Q: What does CHGNet 0.3.0 (machine-learned potential) give for Li2NiPbO4 (space group P2/m)?
A: The shear modulus (Hill average) is 28.92 GPa, the Young's modulus (Hill average) is 77.66 GPa, the Poisson's ratio (Hill average) is 0.343, the longitudinal speed of sound in a polycrystal is 4.274 km/s, the transverse speed of sound in a polycrystal is 2.091 km/s and the elastic Debye temperature is 316.4 K.

Task: estimate the SevenNet-0+D3(BJ) (machine-learned potential) result for Sr3VN3 (space group Cmcm).
Answer: shear modulus (Hill average) 23.39 GPa, Young's modulus (Hill average) 62.40 GPa, Poisson's ratio (Hill average) 0.334, longitudinal speed of sound in a polycrystal 4.509 km/s, transverse speed of sound in a polycrystal 2.251 km/s and elastic Debye temperature 285.4 K

Q: What does DFT (PBEsol) give for InGeP (space group P3m1)?
A: The shear modulus (Hill average) is 35.97 GPa, the Young's modulus (Hill average) is 91.06 GPa, the elastic constant C11 is 116.9 GPa, the elastic constant C12 is 39.58 GPa, the elastic constant C13 is 33.63 GPa and the elastic constant C33 is 136.0 GPa.

Task: estimate the DFT (PBEsol) result for tetragonal Li2SrGeSe4 (space group I-42m, No. 121).
Answer: shear modulus (Hill average) 19.43 GPa, Young's modulus (Hill average) 49.66 GPa, elastic constant C11 71.55 GPa, elastic constant C12 26.02 GPa and elastic constant C13 25.02 GPa

Q: What does CHGNet 0.3.0 (machine-learned potential) give for trigonal Ba3ScFe2O9 (space group P-3m1, No. 164)?
A: The shear modulus (Hill average) is 45.91 GPa, the Young's modulus (Hill average) is 119.7 GPa, the elastic constant C11 is 166.6 GPa, the elastic constant C12 is 71.34 GPa, the elastic constant C13 is 64.68 GPa and the elastic constant C33 is 182.0 GPa.

Task: estimate the PET-MAD-S 1.6 (machine-learned potential) result for monoclinic BeCdHgTe3 (space group Cm, No. 8).
Answer: shear modulus (Hill average) 18.96 GPa, Young's modulus (Hill average) 49.66 GPa, Poisson's ratio (Hill average) 0.309, longitudinal speed of sound in a polycrystal 3.276 km/s, transverse speed of sound in a polycrystal 1.721 km/s and elastic Debye temperature 183.5 K

Q: What does DFT (PBEsol) give for monoclinic In2Ti2O7 (space group C2/m, No. 12)?
A: The shear modulus (Hill average) is 42.80 GPa, the Young's modulus (Hill average) is 116.1 GPa, the Poisson's ratio (Hill average) is 0.356, the longitudinal speed of sound in a polycrystal is 6.306 km/s and the transverse speed of sound in a polycrystal is 2.980 km/s.

Task: estimate the PBEsol+D3(BJ) result for hexagonal MgZnSe2 (space group P-6m2, No. 187).
Answer: shear modulus (Hill average) 16.47 GPa, Young's modulus (Hill average) 45.40 GPa, elastic constant C11 89.45 GPa, elastic constant C12 74.31 GPa, elastic constant C13 36.33 GPa and elastic constant C33 92.13 GPa